{"formula": "Se3S2", "sg": "Cc", "xc": "HSE06+D3(BJ)", "mean electron effective mass [electron masses]": 0.75}
{"formula": "SnSi4O9", "sg": "C2", "xc": "BLYP", "remark": "doubtful", "mean electron effective mass [electron masses]": 1.58}
{"formula": "CaBAsO5", "sg": "P3121", "xc": "PBEsol", "mean electron effective mass [electron masses]": 0.53}
{"formula": "PdSrBr6", "sg": "R-3m", "xc": "r2SCAN", "remark": "doubtful", "mean electron effective mass [electron masses]": 0.23}
{"formula": "WInO4", "sg": "P-3m1", "xc": "vdW-DF", "remark": "doubtful", "mean electron effective mass [electron masses]": 2.63}
{"formula": "chalcopyrite GaCuS2", "xc": "LDA", "mean electron effective mass [electron masses]": 0.15, "lab value": "electron mass 0.13 m_e (phase-shift-difference)"}
{"formula": "C6H6N4O2", "sg": "P-1", "xc": "HSE06+D3(BJ)", "remark": "doubtful", "mean electron effective mass [electron masses]": 2.45}
{"formula": "AlSiGe2C3N", "sg": "Pm", "xc": "r2SCAN", "mean electron effective mass [electron masses]": 0.36}
{"formula": "HfGeO4", "sg": "Cmmm", "xc": "LDA", "mean electron effective mass [electron masses]": 0.35}
{"formula": "Si2CN4", "sg": "Aea2", "case": "biaxial ε∥ = -3%, (010) plane", "xc": "WC", "mean electron effective mass [electron masses]": 0.90}
{"formula": "Kr", "sg": "Im-3m", "xc": "rSCAN", "mean electron effective mass [electron masses]": 0.53, "lab value": "Kr (solid, Fm-3m): electron mass 0.5 m_e (from Wannier series of methyl iodide impurity, impurity absorption spectra)"}
{"formula": "Sc2LuLa3O9", "sg": "P3m1", "case": "biaxial ε∥ = -1%, (0001) plane", "xc": "r2SCAN", "mean electron effective mass [electron masses]": 1.78}
{"formula": "LuLaO3", "sg": "Pnma", "case": "-3.6% (100) biaxial strain, out-of-plane dimension fixed", "xc": "r2SCAN", "remark": "doubtful", "mean electron effective mass [electron masses]": 1.78}
{"formula": "C6N6Se3", "sg": "P21", "case": "at 2 gigapascals", "xc": "MS0", "mean electron effective mass [electron masses]": 1.85}
{"formula": "Cs2HAuBr6", "sg": "I4/mmm", "case": "in the Cs2HAuI6 lattice", "xc": "PBEsol", "mean electron effective mass [electron masses]": 1.14}
{"formula": "C3H20N4O10", "sg": "Fmm2", "case": "at 3 gigapascals", "xc": "rVV10", "mean electron effective mass [electron masses]": 0.63}
{"formula": "higher manganese silicide Mn4Si7", "case": "ε_[001] = +1.6%, uniaxial", "xc": "LAK", "mean electron effective mass [electron masses]": 1.74}
{"formula": "B8 MgTe", "case": "+4.5% (0001) biaxial strain, out-of-plane dimension fixed", "xc": "M06-SX", "mean electron effective mass [electron masses]": 0.27}
{"formula": "Rb3ClBr2", "sg": "P-3m1", "xc": "r2SCAN", "mean electron effective mass [electron masses]": 0.40}
{"formula": "zinc-blende BeS", "sg": "F-43m", "case": "+2% biaxial strain in the (001) plane, other dimensions held", "xc": "HSE06", "mean electron effective mass [electron masses]": 0.36}
{"formula": "C13H9BrN2O2Te", "sg": "P21/c", "xc": "HISS+SOC", "remark": "doubtful", "mean electron effective mass [electron masses]": 3.65}
{"formula": "AlIn6Sb7", "sg": "R3", "xc": "HSE06", "mean electron effective mass [electron masses]": 0.03}
{"formula": "thoreaulite (SnTa2O6)", "case": "biaxial ε∥ = -3%, (010) plane", "xc": "GLLB-SC", "remark": "doubtful", "mean electron effective mass [electron masses]": 2.01}
{"formula": "Al4In2P5Sb", "sg": "P3m1", "xc": "TASK", "mean electron effective mass [electron masses]": 0.37}